[DFT (PBEsol)] HfTi3O8 in Immm (remark: doubtful): electron band mass = 0.99 m_0
[rev-vdW-DF2] rhombohedral ZrSrN2 in R-3m, rhombohedral: calculated direct band gap = 0.674 eV
[PBE+U] tetragonal NiKNaF4 in I4mm, tetragonal: largest on-site spin moment = 1.877 μ_B
[DFT-LDA] rhombohedral ScRbO2 in R-3m, rhombohedral: calculated density = 4.839 g/cm³, average nearest-neighbor distance = 2.295 Å, lattice parameter a = 3.202 Å, c-axis lattice parameter = 18.83 Å, average distance from the Rb site to its 6 nearest neighbors = 2.778 Å; vs experimental value: a = 3.25, c = 19.2 Å (α, α-NaFeO2 type, powder)